Calculated properties

Task: estimate the SOGGA result for La3RuPb in Pm-3m.
Answer: volume 30.8 A^3/atom

Q: What does BLYP give for Nb4Au in Fmmm?
A: The N(E) within ~0.2 eV of E_F is 0.891 states/eV per atom.

Task: estimate the HSE06 hybrid DFT result for LuLiS2 in R-3m (under biaxial strain of -1.5% in the (0001) plane).
Answer: effective mass of electrons 0.41 m_e

Q: What does mBEEF give for ordered CuGa0.5Al0.5TeSe in C2?
A: The effective mass of electrons is 0.12 m_e.

Q: What does DFT (PBEsol) give for Na2ScTiO4 in P2/m?
A: The N(E) within ~0.2 eV of E_F is 0.370 states/eV per atom, the spin polarisation near the Fermi level is 65.27 % and the maximum site-projected spin moment is 0.691 μB.

Q: What does HSE06 hybrid DFT give for Tl3HgIr4 in P4/mmm?
A: The theoretical energy gap is 0.00 eV.

Q: What does r2SCANh give for Ta2ScLuO8 in P2 (under biaxial strain of -0.75% in the (100) plane)?
A: The theoretical energy gap is 5.56 eV.

Q: What does DFT (PBEsol) give for Sc2LaO4 in Cmcm?
A: The volume is 12.4 A^3/atom.

Q: What does r2SCAN meta-GGA give for CuInO in Cmme (under 2.5 GPa)?
A: The volume is 16.3 A^3/atom.

Q: What does SevenNet-l3i5 (machine-learned potential) give for CsAlS2 in C2/c?
A: The bulk modulus B_0 is 12 GPa.

Q: What does DFT (PBEsol) give for NbAlPb2O6 in Fm-3m?
A: The harmonic mean of the directional hole effective masses is 0.421 m_e, the G_H is 95.65 GPa, the Young's modulus E in the Hill approximation is 244.9 GPa, the C11 is 292.1 GPa and the C12 is 132.4 GPa.

Task: estimate the PET-OMat-S (machine-learned potential) result for Ni3GeSi2 in Pmm2 (remark: doubtful).
Answer: volume 12.1 A^3/atom